Calculated properties

LaPd<sub>2</sub>Si<sub>2</sub> in I4/mmm, r2SCAN-relaxed structure / r2SCAN / ρ₀λ product along a (constant mean free path approximation): 15.4 ×10⁻¹⁶ Ω m² / product of bulk resistivity and electron mean free path for current along c, with constant mean free path: 8.59 ×10⁻¹⁶ Ω m² / product of bulk resistivity and electron mean free path ρ<sub>0λ</sub> (constant λ, conductivity averaged over directions): 12.2 ×10⁻¹⁶ Ω m²
reduced-density amorphous InGaZnO<sub>4</sub> (ρ = 5.53 g cm⁻³), O atom (bonded to 2 Ga and 1 Zn at 1.87 to 2.03 Å), pristine, quenched model 3 / LAK on r2SCAN geometries (remark: such values missed their lab check; a learned potential made the glass) / ¹⁷O quadrupole coupling constant (C_Q): 3.97 MHz